Simulation summary

## clean TiN(100), reaction AlMe3 → C3H8Al* + H* (by C-H scission, with the H going to the surface's N; AlMe3 = trimethylaluminium), lateral cell area 1.16 nm², under 10 Pa of gas
transition-state theory on optB88-vdW//r2SCAN+rVV10 results
remark: r2SCAN+rVV10 missed its lab check on sticking probabilities; the product can fall back, so it assumes a further step that takes 1 s; the product is barely a minimum; with estimated vibrations
log10 of the site-normalized net reaction rate in s⁻¹ at 150 °C, with competing channels neglected: -17.0
log10 of the site-normalized net reaction rate in s⁻¹ at 250 °C, with competing channels neglected: -13.8
log10 of the site-normalized net reaction rate in s⁻¹ at 350 °C, with competing channels neglected: -12.2
log10 of the site-normalized net reaction rate in s⁻¹ at 450 °C, with competing channels neglected: -12.5

## amorphous Si3N4 surface with 4.3 NH2 nm⁻² and 4.3 NH nm⁻², reaction N-[C2H6ClSi]* + HfCl4 → N-HfCl3* + [C2H6ClSi]Cl at a full inhibitor layer of dichlorodimethylsilane (bound by SiMe2Cl2 + H* → SiC2H6Cl* + HCl; 2.6 per nm²), lateral cell area 1.16 nm², under 10 Pa of gas
transition-state theory on ωB97M-V//r2SCAN+rVV10 results
remark: not checked against measurements; a higher saddle may lie on the way; its edge-sharing tetrahedra may be unusually reactive; one patch of a glass that a learned potential made; the slab has a lower form; with estimated vibrations
log10 of the site-normalized net reaction rate in s⁻¹ at 150 °C, with competing channels neglected: -28.4
log10 of the site-normalized net reaction rate in s⁻¹ at 250 °C, with competing channels neglected: -23.4
log10 of the site-normalized net reaction rate in s⁻¹ at 350 °C, with competing channels neglected: -20.1

## pristine Ru(0001), reaction Ru(tmm)(CO)3 → Ru(tmm)(CO)2* + CO* (Ru(tmm)(CO)3 = tricarbonyl(trimethylenemethane)ruthenium) at a full inhibitor layer of trimethoxy(propyl)silane (bound by Si(nPr)(OMe)3 → SiC6H15O3* + ½ H2; 1.9 per nm²), lateral cell area 1.57 nm², under 10 Pa of gas
transition-state theory on optB88-vdW//r2SCAN+rVV10 results
remark: not checked against measurements; from a constrained structure, not a true saddle; the inhibitors move aside, over an unknown barrier; the top may be a constrained point on the way into the layer; with estimated vibrations
log10 of the site-normalized net reaction rate in s⁻¹ at 150 °C, with competing channels neglected: -8.4
log10 of the site-normalized net reaction rate in s⁻¹ at 250 °C, with competing channels neglected: -7.1
log10 of the site-normalized net reaction rate in s⁻¹ at 350 °C, with competing channels neglected: -6.2

## amorphous SiO2 with 4.1 OH per nm², reaction O-[C3H9Si]* + HfCl4 → O-HfCl3* + [C3H9Si]Cl at a full inhibitor layer of (dimethylamino)trimethylsilane (bound by SiMe3(NMe2) + H* → SiC3H9* + C2H7N; 2.8 per nm²), 1.45 nm² cell, gas at 10 Pa
transition-state theory on HSE06-D3(BJ)//r2SCAN+rVV10 results
remark: not checked against measurements; one patch of a glass that a learned potential made; the slab has a lower form; with estimated vibrations
log10 of the site-normalized net reaction rate in s⁻¹ at 150 °C, with competing channels neglected: -11.8
log10 of the site-normalized net reaction rate in s⁻¹ at 250 °C, with competing channels neglected: -9.8
log10 of the site-normalized net reaction rate in s⁻¹ at 350 °C, with competing channels neglected: -8.3

## a-HfO2 (6.7 OH/nm²), reaction O-H* + HfCp2Cl2 → O-Hf(C5H5)Cl2* + CpH (HfCp2Cl2 = dichlorobis(cyclopentadienyl)hafnium) at a full inhibitor layer of acetylacetone (enol) (bound by Hacac + OH* → C5H7O2* + H2O; 3.3 per nm²), less one molecule per cell,, lateral cell area 1.19 nm², under 10 Pa of gas
transition-state theory on r2SCAN+rVV10 results
remark: not checked against measurements; from a constrained structure, not a true saddle; one patch of a glass that a learned potential made; with estimated vibrations
log10 of the site-normalized net reaction rate in s⁻¹ at 150 °C, with competing channels neglected: -25.6
log10 of the site-normalized net reaction rate in s⁻¹ at 250 °C, with competing channels neglected: -21.1
log10 of the site-normalized net reaction rate in s⁻¹ at 350 °C, with competing channels neglected: -18.1

## a-Al2O3 (7.2 OH/nm²), reaction Mo(CO)6 → Mo(CO)5* + CO at a full inhibitor layer of (dimethylamino)trimethylsilane (bound by SiMe3(NMe2) + H* → SiC3H9* + C2H7N; 2.7 per nm²), less one molecule per cell,, lateral cell area 1.11 nm², under 10 Pa of gas
transition-state theory on optB88-vdW//r2SCAN+rVV10 results
remark: not checked against measurements; one patch of a glass that a learned potential made; the slab has a lower form; with estimated vibrations
log10 of the site-normalized net reaction rate in s⁻¹ at 150 °C, with competing channels neglected: -6.6
log10 of the site-normalized net reaction rate in s⁻¹ at 250 °C, with competing channels neglected: -5.6
log10 of the site-normalized net reaction rate in s⁻¹ at 350 °C, with competing channels neglected: -4.8

## pristine Mo(110), reaction MoO2Br2 → MoO2Br* + Br* at a full inhibitor layer of (dimethylamino)trimethylsilane (bound by SiMe3(NMe2) → SiC5H14N* + ½ H2; 2.0 per nm²), lateral cell area 1.54 nm², under 10 Pa of gas
transition-state theory on r2SCAN+rVV10 results
remark: not checked against measurements; other bonds change too; the inhibitors move aside, over an unknown barrier; the product can fall back, so it assumes a further step that takes 1 s; with estimated vibrations
log10 of the site-normalized net reaction rate in s⁻¹ at 250 °C, with competing channels neglected: 1.2
log10 of the site-normalized net reaction rate in s⁻¹ at 400 °C, with competing channels neglected: 0.9
log10 of the site-normalized net reaction rate in s⁻¹ at 550 °C, with competing channels neglected: 0.8

## pristine W(110), reaction HfCp2Me2 → Hf(C5H5)2Me* + Me* (HfCp2Me2 = bis(cyclopentadienyl)dimethylhafnium) at a full inhibitor layer of bis(dimethylamino)dimethylsilane (bound by SiMe2(NMe2)2 → SiC4H12N* + C2H6N*; 1.3 per nm²), lateral cell area 1.48 nm², under 10 Pa of gas
transition-state theory on rev-vdW-DF2//r2SCAN+rVV10 results
remark: not checked against measurements; an unconfirmed saddle; the inhibitors move aside, over an unknown barrier; the product can fall back, so it assumes a further step that takes 1 s; with estimated vibrations
log10 of the site-normalized net reaction rate in s⁻¹ at 150 °C, with competing channels neglected: -25.7
log10 of the site-normalized net reaction rate in s⁻¹ at 250 °C, with competing channels neglected: -23.9
log10 of the site-normalized net reaction rate in s⁻¹ at 350 °C, with competing channels neglected: -22.7

## pristine Cu(111), reaction HfCp(NMe2)3 → C11H22HfN3* + H* (by C-H scission; HfCp(NMe2)3 = (cyclopentadienyl)tris(dimethylamido)hafnium) at a full inhibitor layer of 1-octanethiol (bound by OctSH → C8H17S* + ½ H2; 6.1 per nm²), less one molecule per cell,, lateral cell area 1.48 nm², under 10 Pa of gas
transition-state theory on r2SCAN+rVV10 results
remark: not checked against measurements; a lower path may exist; a surface atom is drawn up, over an unknown barrier; from a constrained structure, not a true saddle; the final products' energy is unknown; with estimated vibrations
log10 of the site-normalized net reaction rate in s⁻¹ at 150 °C, with competing channels neglected: -65.7
log10 of the site-normalized net reaction rate in s⁻¹ at 250 °C, with competing channels neglected: -53.7
log10 of the site-normalized net reaction rate in s⁻¹ at 350 °C, with competing channels neglected: -45.5

## hydroxylated monoclinic ZrO2(-111) with 4.5 bridging OH nm⁻², reaction O-H* + MoO2Cl2 → O-MoO2Cl* + HCl at a full inhibitor layer of (dimethylamino)trimethylsilane (bound by SiMe3(NMe2) + H* → SiC3H9* + C2H7N; 3.0 per nm²), less one molecule per cell,, lateral cell area 1.33 nm², under 10 Pa of gas
transition-state theory on rev-vdW-DF2//r2SCAN+rVV10 results
remark: not checked against measurements; from a constrained structure, not a true saddle; the products lie above the transition state; with estimated vibrations
log10 of the site-normalized net reaction rate in s⁻¹ at 250 °C, with competing channels neglected: 4.2
log10 of the site-normalized net reaction rate in s⁻¹ at 400 °C, with competing channels neglected: 4.2
log10 of the site-normalized net reaction rate in s⁻¹ at 550 °C, with competing channels neglected: 4.1

## clean C54-TiSi2(001) surface, reaction MoO2Br2 → MoOBr2* + O*, lateral cell area 1.57 nm², under 10 Pa of gas
transition-state theory on r2SCAN+rVV10 results
remark: this method missed its lab check on sticking probabilities; a higher saddle may lie on the way; includes a rearrangement of the surface; other bonds change too; the product can fall back, so it assumes a further step that takes 1 s; the slab has a lower form; with estimated vibrations
log10 of the site-normalized net reaction rate in s⁻¹ at 150 °C, with competing channels neglected: 0.9
log10 of the site-normalized net reaction rate in s⁻¹ at 250 °C, with competing channels neglected: 1.0
log10 of the site-normalized net reaction rate in s⁻¹ at 350 °C, with competing channels neglected: 1.0
log10 of the site-normalized net reaction rate in s⁻¹ at 450 °C, with competing channels neglected: 1.0